Q: What does r2SCAN meta-GGA give for Al3As7Ga4 (Cm) (ordering with Cm symmetry, 48% of pairs unlike)?
A: The unit cell dimension a is 17.46 Å, the b-axis lattice constant is 4.014 Å, the unit-cell parameter c is 9.821 Å, the ρ is 4.599 g/cm^3, the average nearest-neighbor distance is 2.454 Å and the cell angle beta (conventional cell) is 112.0 degrees.

Task: estimate the SevenNet-0 (machine-learned potential) result for Co2NiSi2V (Pmc21) (+1.6% equibiaxial strain in (001)).
Answer: atomic volume 12 Å³ per atom

Task: estimate the vdW-DF2 result for AlIn2N4Y (Cm).
Answer: calculated minimum direct energy gap 1.133 eV

Task: estimate the DFT (PBE) result for InBNP (P3m1) (-2.4% biaxial strain in the (0001) plane).
Answer: atomic volume 14 Å³ per atom